Simulation summary

crystal, symmetry, functional, remark, result
InRuF6, C2/m, r2SCAN+rVV10, -, elastic constant (C11) 157 GPa; elastic constant (C12) 3.9 GPa; elastic constant (C13) 107 GPa; elastic constant (C22) 53.7 GPa; elastic constant (C23) 12.8 GPa; elastic constant (C33) 158 GPa
BaSr₂Pd₂, "Cmc2₁, No. 36", r2SCAN+rVV10, -, elastic constant (C44) 11.5 GPa; elastic constant (C55) 20.3 GPa; elastic constant (C66) 3.7 GPa
Sr₄Zr₄O₁₁, "P1, No. 1", r2SCAN, -, elastic constant (C24) 3.3 GPa; elastic constant (C25) 0.4 GPa; elastic constant (C26) 17.7 GPa; elastic constant (C34) 3.1 GPa; elastic constant (C35) -0.4 GPa; elastic constant (C36) -0.1 GPa
Ba₂Rh₅B₄, "Fmmm, No. 69", r2SCAN, -, elastic constant (C11) 310 GPa; elastic constant (C12) 81.4 GPa; elastic constant (C13) 83.4 GPa; elastic constant (C22) 208 GPa; elastic constant (C23) 97.8 GPa; elastic constant (C33) 314 GPa
Cd₃In, "Pm3̄m, No. 221", r2SCAN, elastically unstable, elastic constant (C11) 86.2 GPa; elastic constant (C12) 31.5 GPa; elastic constant (C44) -4.3 GPa
Sr2Ag3In, Cm, r2SCAN, -, elastic constant (C44) 15.4 GPa; elastic constant (C55) 14.6 GPa; elastic constant (C66) 16.9 GPa; elastic constant (C15) 4.1 GPa; elastic constant (C25) 8.6 GPa; elastic constant (C35) -0.5 GPa
RhI3, C2/m, r2SCAN+rVV10, -, elastic constant (C11) 60.2 GPa; elastic constant (C12) 17.7 GPa; elastic constant (C13) 8.4 GPa; elastic constant (C22) 60.7 GPa; elastic constant (C23) 8.6 GPa; elastic constant (C33) 26.5 GPa
SrSn₃S₄, "Pm, No. 6", r2SCAN+rVV10, -, elastic constant (C11) 58.1 GPa; elastic constant (C12) 40.3 GPa; elastic constant (C13) 18.1 GPa; elastic constant (C22) 86.7 GPa; elastic constant (C23) 19.5 GPa; elastic constant (C33) 84.0 GPa
Hf2Ta2C3, C2/m, r2SCAN, -, elastic constant (C44) 167 GPa; elastic constant (C55) 138 GPa; elastic constant (C66) 185 GPa; elastic constant (C15) 47.3 GPa; elastic constant (C25) -11.9 GPa; elastic constant (C35) 27.7 GPa
CdZnO₂, "Cm, No. 8", r2SCAN, -, elastic constant (C44) 26.0 GPa; elastic constant (C55) 39.4 GPa; elastic constant (C66) 21.8 GPa; elastic constant (C15) 20.5 GPa; elastic constant (C25) 1.2 GPa; elastic constant (C35) 19.7 GPa
BaAl₄Se₇, "Pc, No. 7", r2SCAN+rVV10, -, elastic constant (C11) 74.8 GPa; elastic constant (C12) 23.6 GPa; elastic constant (C13) 18.8 GPa; elastic constant (C22) 67.2 GPa; elastic constant (C23) 18.1 GPa; elastic constant (C33) 57.6 GPa
ScPt₃Al₂, "P6₃/mmc, No. 194", r2SCAN, -, elastic constant (C11) 303 GPa; elastic constant (C12) 135 GPa; elastic constant (C13) 107 GPa; elastic constant (C33) 253 GPa; elastic constant (C44) 72.4 GPa
KEuMo₂O₈, "P1̄, No. 2", r2SCAN, -, elastic constant (C11) 103 GPa; elastic constant (C12) 35.2 GPa; elastic constant (C13) 31.6 GPa; elastic constant (C22) 96.5 GPa; elastic constant (C23) 34.2 GPa; elastic constant (C33) 75.6 GPa
NaLi2PO4, Pnma, r2SCAN, -, elastic constant (C44) 58.1 GPa; elastic constant (C55) 22.8 GPa; elastic constant (C66) 58.7 GPa
Ca₆Sb₃As, "P2₁/c, No. 14", r2SCAN+rVV10, -, elastic constant (C46) -3.6 GPa
Sr₃SmRhO₆, "R3̄c, No. 167", r2SCAN, -, elastic constant (C11) 178 GPa; elastic constant (C12) 75.3 GPa; elastic constant (C13) 71.9 GPa; elastic constant (C33) 265 GPa; elastic constant (C44) 69.5 GPa; elastic constant (C14) 10.6 GPa